iPrOH adsorbed on Ge(100)-(2×1), with one OH and one H on each dimer, and every OH on the same side of the row, coverage 0.78 per nm², intact by r2SCAN+rVV10 (remark: not checked against measurements) => energy of adsorption, negative when adsorption is favorable -0.86 eV
cubic OsAl in Pm-3m, no. 221, Mo diffusion by exchange with a vacancy, starting from Mo on Os's site and a vacancy of Os, whose lowest pair has Mo moved to Al's site by RPBE on r2SCAN geometries (remark: not checked against measurements; an upper bound; activation energies built on it missed their lab check) => migration barrier in all three dimensions 2.95 eV, peak energy of the highest impurity–vacancy exchange step, measured from the most strongly bound impurity–vacancy pair 1.87 eV
excess Mo atom in non-crystalline TiSi2O6, charge +2, mean over cells by HSE06 on r2SCAN geometries (remark: not checked against measurements; a learned potential made the glass) => energy barrier to migrate 10 Å from the most stable site 2.38 eV
amorphous gallium-zinc oxide (1:2 Ga:Zn), Zn atom (bonded to 4 O; 4.00 Å from the defect) at an O vacancy holding two H (charge 0; as two H on metals; the missing O was bonded to 2 Ga and 1 Zn; nearest metals Zn at 1.7 Å, Ga at 2.3 Å, Ga at 2.3 Å, Zn at 3.4 Å and Ga at 3.4 Å) by HSE06 on r2SCAN geometries (remark: such values missed their lab check; a learned potential made the glass) => ⁶⁷Zn quadrupole coupling constant (C_Q) 31.6 MHz
gallium(III) arsenide, H–B complex (H(i)–B(Ga)), charge 0, spin 1/2, about C3v symmetry, nucleus: As with 4 Ga at 2.44 to 2.46 Å, 3.74 Å from the atom with the most spin, mean of 3 alike by HSE06 hybrid DFT (remark: the isotropic part lacks core polarization; in a test radical the isotropic part was over 25% off the all-electron value) => Fermi contact hyperfine constant of ⁷⁵As 50.5 MHz, ⁷⁵As dipolar hyperfine coupling A_dip (A∥ = A_iso + 2A_dip) 9.23 MHz
tetragonal lanthanum disilicide in I41/amd, no. 141, vacancy–N complex (Va(Si)–N(i)), in a hole beside the vacant site by r2SCAN + defect scattering theory (remark: not checked against measurements) => average residual resistivity per at.% over crystal directions, dilute limit 30.8 μΩ cm per at.%, a-axis residual resistivity per atomic percent in the dilute limit 30.5 μΩ cm per at.%, out-of-plane (c-axis) residual resistivity per at.%, dilute limit 31.4 μΩ cm per at.%
GaN(0001) with an Cl to top-Ga ratio of 3:4, recoil ejection of Cl from the surface, kick along the outward normal to the Cl atom, which has 2 Cl-Ga bonds to the surface and lies 0.24 Å below the highest atom, 1.05 nm² cell at 0 K, one trajectory after a recoil of 4.682 eV by r2SCAN molecular dynamics (remark: the fragment may still share charge with the slab where its flight was stopped) => local moment μ_Cl (within atomic spheres, t = 10.36 fs) 0.00 μB, local moment μ_Cl (within atomic spheres, t = 22.76 fs) 0.00 μB, local moment μ_Cl (within atomic spheres, t = 37.51 fs) 0.00 μB, local moment μ_Cl (within atomic spheres, t = 54.27 fs) 0.00 μB, local moment μ_Cl (within atomic spheres, t = 71.11 fs) 0.26 μB, local moment μ_Cl (within atomic spheres, t = 93.56 fs) 0.33 μB
NaCl-type ZnO with 8.33% Na and 8.33% Sc substitution on the cation sublattice, stress-free, one quasi-random Zn40Na4Sc4O48 cell by r2SCAN+rVV10 => average Bader charge per Zn atom 1.33 e, average Bader charge per Sc atom 2.07 e, average Bader charge per Na atom 0.85 e, average Bader charge per O atom -1.35 e
the reaction SiCl3* → SiCl2* + Cl* on Ru/Si-terminated CsCl-type RuSi(110) precovered with 14.4 Si per nm², 0.97 nm² cell by rev-vdW-DF2 (remark: not checked against measurements; the surface itself rearranges) => energy change of the surface reaction, each species adsorbed on its own -0.04 eV
monoclinic hafnia in P21/c, no. 14, Sn–F complex (Sn(Hf)–F(O)), charge 0, spin 1/2, on the O site with 3 Hf at a mean 2.08 Å, about C1 symmetry, nucleus: F with 2 Hf at 2.08 to 2.21 Å and 1 Sn at 2.34 Å, part of the defect, 2.34 Å from the atom with the most spin by HSE06 hybrid DFT (remark: this charge is never the stable one; in a test radical the isotropic part was over 25% off the all-electron value) => principal value of A(¹⁹F) with the smallest magnitude 464 MHz, intermediate-magnitude principal value of the ¹⁹F hyperfine tensor 468 MHz, principal value of A(¹⁹F) with the largest magnitude 636 MHz, core-polarisation correction to a_iso(¹⁹F) -28.9 MHz
α-cristobalite SiO2(101) with 4.9 single silanols per nm², band of the skeletal bend at O bonded to C and Ru (mixed with the skeletal bend at Ru bonded to four O; one mode per cell) at the reacting site after the step O-Ru(C5H5)* + HCOOH → O-Ru(O2CH)* + CpH (earlier: RuCp2 binds at O-H and loses Cp as CpH), 1.6 nm² cell by rev-vdW-DF2 (remark: not checked against measurements; the product may have lower forms) => infrared intensity per cell for polarization perpendicular to the surface 23 km/mol
substitutional Ir at the Al site 2.7 Å below the Al-terminated γ-TiAl(110) surface, indices of the four-atom cell by rev-vdW-DF2 => Ir z-coordinate relative to the top atoms of the clean slab (positive towards vacuum) -2.79 Å, Δr(Ir) relative to the lattice site 0.05 Å, nearest Ir–Al separation 2.71 Å, nearest Ir–Ti separation 2.79 Å, Bader charge on Ir -2.85 e, largest atomic displacement in the host lattice 0.08 Å